O3PdSr (space group Cmcm) by HSE06 -> calculated bandgap 2.1 eV
BiS6Sb3 (space group Cm) by HISS -> calculated bandgap 1.3 eV